crystal  space group  functional  D(EF) [per eV per atom]
Ti8PtSn2  C2/m  r2SCAN meta-GGA  0.88